Computed values

transition-state theory on optB88-vdW//r2SCAN+rVV10 run on clean (0001) facet of Ru, reaction Ru(tmm)(CO)3 → Ru(tmm)(CO)2* + CO* (Ru(tmm)(CO)3 = tricarbonyl(trimethylenemethane)ruthenium) at a full inhibitor layer of imidazole (bound by imidazole → C3H3N2* + ½ H2; 4.4 per nm²), 1.57 nm² supercell, gas pressure 10 Pa (remark: not checked against measurements; a spectator ligand has slipped on or left its metal; the inhibitors move aside, over an unknown barrier; with estimated vibrations) finished: log10 of the rate constant of the reaction from the adsorbed state in s⁻¹ (250 °C) = -9.7
transition-state theory on optB88-vdW//r2SCAN+rVV10 run on clean TiN (100) facet, reaction NiCp2 → Ni(C5H5)* + C5H5* (NiCp2 = bis(cyclopentadienyl)nickel) at a full inhibitor layer of butanethiol (bound by BuSH → C4H9S* + ½ H2; 5.6 per nm²), less one molecule per cell,, 1.78 nm² supercell, gas pressure 10 Pa (remark: not checked against measurements; from a constrained structure, not a true saddle; the inhibitors move aside, over an unknown barrier; the reference layer relaxed to a lower form; with estimated vibrations) finished: log10 of the rate constant of the reaction from the adsorbed state in s⁻¹ (250 °C) = -28.3
transition-state theory on HSE06-D3(BJ)//r2SCAN+rVV10 run on β-Si₃N₄(0001) functionalized with Si-H (6.0 nm⁻²) and NH (6.0 nm⁻²), reaction MoF6 → MoF5* + F* (opening one of the surface's Si-N bonds), 1.50 nm² supercell, gas pressure 10 Pa (remark: r2SCAN+rVV10 missed its lab check on sticking probabilities; includes a rearrangement of the surface; the adsorbed molecule has a nearly broken bond; the path was followed in a higher electronic state; with estimated vibrations) finished: log10 of the rate constant of the reaction from the adsorbed state in s⁻¹ (250 °C) = -28.6
transition-state theory on HSE06-D3(BJ)//r2SCAN+rVV10 run on amorphous SiO₂ with 4.1 OH/nm², reaction O-[C5H10F3Si]* + MoCl5 → O-MoCl4* + [C5H10F3Si]Cl at a full inhibitor layer of (dimethylamino)dimethyl(3,3,3-trifluoropropyl)silane (bound by SiMe2(C2H4CF3)(NMe2) + H* → SiC5H10F3* + C2H7N; 2.1 per nm²), 1.45 nm² supercell, gas pressure 10 Pa (remark: not checked against measurements; one patch of a glass that a learned potential made; the slab has a lower form; with estimated vibrations) finished: log10 of the rate constant of the reaction from the adsorbed state in s⁻¹ (400 °C) = -4.9
transition-state theory on rev-vdW-DF2//r2SCAN+rVV10 run on (2×1)-O/W(110) with 1/2 ML of O at 3-fold sites, reaction MoCl5 → MoCl4* + Cl* at a full inhibitor layer of (dimethylamino)trimethylsilane (bound by SiMe3(NMe2) → SiC3H9* + C2H6N*; 1.2 per nm²), less one molecule per cell,, 1.70 nm² supercell, gas pressure 10 Pa (remark: not checked against measurements; from a constrained structure, not a true saddle; with estimated vibrations) finished: log10 of the rate constant of the reaction from the adsorbed state in s⁻¹ (400 °C) = 8.2
transition-state theory on HSE06-D3(BJ)//r2SCAN+rVV10 run on amorphous HfO₂ with 6.7 OH/nm², reaction O-H* + Hf(NMe2)4 → O-Hf(NMe2)3* + HNMe2 (Hf(NMe2)4 = tetrakis(dimethylamido)hafnium) at a full inhibitor layer of (3-aminopropyl)triethoxysilane (bound by APTES + H* → SiC7H18NO2* + C2H6O; 1.7 per nm²), 1.19 nm² supercell, gas pressure 10 Pa (remark: not checked against measurements; from a constrained structure, not a true saddle; one patch of a glass that a learned potential made; the true top may be higher; with estimated vibrations) finished: log10 of the rate constant of the reaction from the adsorbed state in s⁻¹ (250 °C) = -7.5
transition-state theory on HSE06-D3(BJ)//r2SCAN+rVV10 run on amorphous Al₂O₃ with 7.2 OH/nm², reaction SiMe2Cl2 → SiMe2Cl* + Cl* (with one of the surface's OH pulled off it and onto the Si in the product's settled form, so that the unit has no bond to the surface; SiMe2Cl2 = dichlorodimethylsilane), 1.11 nm² supercell, gas pressure 10 Pa (remark: r2SCAN+rVV10 missed its lab check on sticking probabilities; a lower path may exist; one patch of a glass that a learned potential made; the slab has a lower form; with estimated vibrations) finished: log10 of the rate constant of the reaction from the adsorbed state in s⁻¹ (250 °C) = 1.6
transition-state theory on rev-vdW-DF2//r2SCAN+rVV10 run on clean (111) facet of Cu, reaction Ru(tmm)(CO)3 → Ru(tmm)(CO)2* + CO* (Ru(tmm)(CO)3 = tricarbonyl(trimethylenemethane)ruthenium) at a full inhibitor layer of hexafluoroacetylacetone (enol) (bound by Hhfac → C5HO2F6* + ½ H2; 2.7 per nm²), 1.48 nm² supercell, gas pressure 10 Pa (remark: not checked against measurements; a higher saddle may lie on the way; from a constrained structure, not a true saddle; the inhibitors move aside, over an unknown barrier; with estimated vibrations) finished: log10 of the rate constant of the reaction from the adsorbed state in s⁻¹ (250 °C) = -10.1, log10 of the forward rate per site in s⁻¹, ignoring the reverse reaction (250 °C) = -21.6